Q: What does DFT-LDA give for a freestanding sheet of CuS (on the lattice of FeS)?
A: The electronic DOS in a window of about ±0.2 eV centered on the Fermi energy is 0.926 states/eV per atom.

Q: What does DFT-LDA give for NiCo₂SiGe (space group P6̄m2) (+3% biaxial strain in the (0001) plane)?
A: The electronic DOS in a window of about ±0.2 eV centered on the Fermi energy is 1.084 states/eV per atom.